First-principles data

Crystal	Symmetry	Case	Theory	Result
Ta₂Se	P4/nmm	-	DFT (r2SCAN)	electronic density of states near the Fermi level (within about 0.4 eV) 0.556 states/eV per atom
RhIr₂CoY₂	C2/m	-	WC	electronic density of states near the Fermi level (within about 0.4 eV) 0.934 states/eV per atom
TiNbGaC	P-6m2	neutral C interstitial, 32-atom cell	DFT (PBEsol)	electronic density of states near the Fermi level (within about 0.4 eV) 0.339 states/eV per atom
ZnAu₄Ba₂Ge₃	P4̄m2	-	r2SCAN+SOC	electronic density of states near the Fermi level (within about 0.4 eV) 0.417 states/eV per atom
La4O	R-3m	Y substituting for La (12-fold site), 1 in 28	hybrid DFT (HSE06)	electronic density of states near the Fermi level (within about 0.4 eV) 0.890 states/eV per atom
V3Rh5	Amm2	-	AM05	electronic density of states near the Fermi level (within about 0.4 eV) 1.028 states/eV per atom
Al₂Pd	Pnma	Au_Pd center, 1 in 8	r2SCAN+D3(BJ)	electronic density of states near the Fermi level (within about 0.4 eV) 0.213 states/eV per atom
Mo₇TaN₈	Cm	neutral v_Mo center (site 3 of 5), 32-atom cell	DFT (PBEsol)	electronic density of states near the Fermi level (within about 0.4 eV) 0.423 states/eV per atom
Cr3Si-type SnMo₃	-	La_Mo center, 4.17% La	DFT (LDA)	electronic density of states near the Fermi level (within about 0.4 eV) 0.584 states/eV per atom
ScMnCo2C	P2/m	Fe substituting for Co, 1 in 12	hybrid DFT (HSE06)	electronic density of states near the Fermi level (within about 0.4 eV) 0.197 states/eV per atom; spin polarisation near the Fermi level 32.63 %; net μ_spin per cell 36.81 μB; largest local spin magnetic moment μ_spin 3.149 μB
Ir₃Ru₃V₂	P6̄m2	-	hybrid DFT (HSE06)	electronic density of states near the Fermi level (within about 0.4 eV) 0.771 states/eV per atom
Al₃RhNb₂	P6₃/mmc	neutral Rh_Al center, 36-atom cell	TASK	electronic density of states near the Fermi level (within about 0.4 eV) 0.583 states/eV per atom
CrRh2Ni5	Pbam	neutral Cr-on-Ni antisite (site 2 of 3), 32-atom cell	hybrid DFT (HSE06)	electronic density of states near the Fermi level (within about 0.4 eV) 0.746 states/eV per atom
In₃Pd₂	P3̄m1	Ti_In center (11-fold site), 11.1% Ti	DFT (r2SCAN)	electronic density of states near the Fermi level (within about 0.4 eV) 0.378 states/eV per atom
Zn₅Ir₂La₅	C2/m	-	hybrid DFT (HSE06)	electronic density of states near the Fermi level (within about 0.4 eV) 0.691 states/eV per atom
Ta2WSnS8	P1	-	optB88-vdW	electronic density of states near the Fermi level (within about 0.4 eV) 0.379 states/eV per atom